Computed values

Calculations on TaRu₂Pt (I4̄m2, #119) with HSE06 (remark: without LO-TO splitting) yield a top zone-centre optical mode of 230 cm⁻¹.
Calculations on Cs₂AgIrCl₆ (P3̄m1, #164) with PBEsol (remark: without LO-TO splitting) yield a top zone-centre optical mode of 313 cm⁻¹.
With r²SCAN, we obtain for PdAu₂Zn₂ (R3̄m, #166) (at p = 4.5 GPa) (remark: without LO-TO splitting) a top zone-centre optical mode of 190 cm⁻¹.
Calculations on SrPtZn₂Si (I4mm, #107) with PET-OMAD-S (machine-learned potential) (remark: without LO-TO splitting) yield a top zone-centre optical mode of 345 cm⁻¹.
With PBEsol, we obtain for Cd₅SSe₃Te (R3m, #160) (at p = 4 GPa) (remark: without LO-TO splitting) a top zone-centre optical mode of 297 cm⁻¹.
Calculations on Sr₂CaO₂ClBr (I4mm, #107) with r²SCAN (remark: without LO-TO splitting) yield a top zone-centre optical mode of 546 cm⁻¹.
With PBEsol, we obtain for Ru5Ge2Si3 (P4/mmm) (remark: without LO-TO splitting) a top zone-centre optical mode of 450 cm⁻¹.
Calculations on ThOF2 (Pmmn) with PBEsol (remark: without LO-TO splitting) yield a top zone-centre optical mode of 546 cm⁻¹.
Calculations on Sr₂SeI₂ (P3̄m1, #164) with rVV10 (remark: without LO-TO splitting) yield a top zone-centre optical mode of 162 cm⁻¹.
With MACE-MPA-0 (machine-learned potential), we obtain for MgAg₂GeSe₄ (I4̄2m, #121) (at the lattice parameters of MgAg₂SnSe₄) (remark: without LO-TO splitting) a top zone-centre optical mode of 238 cm⁻¹.
With MACE-MPA-0 (machine-learned potential), we obtain for ordered Si₀.₅Ge₀.₁₂₅Sn₀.₃₇₅ (Pmm2, #25) ((010) plane strained biaxially by +1.6%, remaining dimensions unchanged) (remark: without LO-TO splitting) a top zone-centre optical mode of 360 cm⁻¹.
With r²SCAN, we obtain for NaAg₂GaCl₆ (R3, #146) (remark: without LO-TO splitting) a top zone-centre optical mode of 286 cm⁻¹.